a-InGaZnO4, O atom (bonded to 2 In and 1 Zn; 3.53 Å from the defect) at an O vacancy (charge +2; the missing O was bonded to 2 In, 1 Ga and 1 Zn; nearest metals Ga at 2.1 Å, In at 2.4 Å, Zn at 2.6 Å, In at 2.8 Å and Zn at 3.2 Å); LAK on r²SCAN geometries (remark: such values missed their lab check; a learned potential made the glass; includes a lasting rearrangement of the glass); quadrupole coupling C_Q of ¹⁷O: 4.58 MHz